Simulation summary

the aqueous half-reaction [Cu(C3H3NS)(H2O)5]²⁺ + e⁻ ⇌ [Cu(C3H3NS)(H2O)3]⁺ + 2 H2O, ligand, in any protonation state: thiazole by r²SCAN-D4/SMD//B3LYP-D4 with no outer waters and a literature proton hydration energy (remark: the same calculation in ωB97M-V/SMD missed its lab check; the method's mean absolute error on like measurements is 0.26 V) -> standard redox potential (vs. SHE) 0.46 V